DFT results

[r²SCAN+U] tetragonal Ba5Co2O10 [I422]: atomic volume = 19 Å^3/atom